In2AlGaO6 (Cm)
functional: SevenNet-0 (machine-learned potential)
volume: 12.3 Å³ per atom

NbSSe (Pm), 2D sheet, 1-layer
functional: PBE+D3(BJ)
cleavage energy: 0.57 J/m²